First-principles data

Ga5AlP3As3 (Pm, #6), neutral P vacancy (site 1 of 3), 24-atom cell, from the pure elements by RPBE+D3 (remark: doubtful: it includes the strain energy of another functional's geometry) -> formation energy 3.47 eV
CoNi3Si8 (Pm-3m, #221), neutral native Co interstitial, 24-atom cell, from the pure elements by r²SCAN (remark: doubtful: it includes the strain energy of another functional's geometry) -> formation energy 0.44 eV
Na3AgIn2 (Fd-3m, #227), neutral native In interstitial, 24-atom cell, from the pure elements by PBEsol -> formation energy 0.66 eV
WMoB4 (R3m), neutral B vacancy (site 3 of 4), 24-atom cell, from the pure elements by PBE (remark: doubtful: it includes the strain energy of another functional's geometry) -> formation energy 0.04 eV
CuO (P42/mmc), neutral Cu vacancy, 32-atom cell, O-rich by PBE (remark: doubtful: it includes the strain energy of another functional's geometry) -> formation energy 0.34 eV
orthorhombic OsB2 (Pmmn), neutral B interstitial, 24-atom cell, Os-rich by PET-MAD-S 1.6 (machine-learned potential) -> formation energy 3.66 eV
Al8P3As2Sb3 (P3m1, #156), neutral antisite Sb on the Al sublattice (next to 1 As and 3 Sb), 48-atom cell, from the pure elements by MACE-MPA-0 (machine-learned potential) -> formation energy 1.32 eV
GaAlP2 (I-42d), neutral P-on-Ga antisite, 32-atom cell, from the pure elements by SevenNet-0 (machine-learned potential) -> formation energy 1.39 eV
Ti2Ta2NbVC6 (Amm2, #38), neutral C vacancy (site 5 of 6), 24-atom cell, from the pure elements by optB88-vdW (remark: doubtful: it includes the strain energy of another functional's geometry) -> formation energy 0.80 eV
ordered Ta0.4Nb0.6N (P-6m2, #187), neutral Nb vacancy (site 1 of 2), 40-atom cell, from the pure elements by PET-OMAD-S (machine-learned potential) -> formation energy 2.87 eV
ordered InP0.25As0.75 (I-42m, #121), neutral antisite As on the P sublattice, 32-atom cell, from the pure elements by PBE -> formation energy -0.02 eV
Tl3SbS3 (R3m, #160), neutral native S interstitial, 28-atom cell, from the pure elements by r²SCAN (remark: doubtful: it includes the strain energy of another functional's geometry) -> formation energy 0.89 eV
P (Cmce, #64), neutral single vacancy, 48-atom cell, from the pure elements by r²SCAN (remark: doubtful: it includes the strain energy of another functional's geometry) -> formation energy 1.44 eV
Sb6Se4Te5 (P1), neutral Se-on-Te antisite (site 5 of 5), 30-atom cell, from the pure elements by PBE+D3(BJ) -> formation energy -0.42 eV
TaSiC2 (P3m1), neutral C vacancy (site 6 of 6), 36-atom cell, from the pure elements by AM05 (remark: doubtful: it includes the strain energy of another functional's geometry) -> formation energy 1.45 eV
ordered Zr0.5Ti0.5Si2 (Amm2, #38), neutral Si vacancy (site 2 of 4), 30-atom cell, from the pure elements by PBEsol -> formation energy 1.21 eV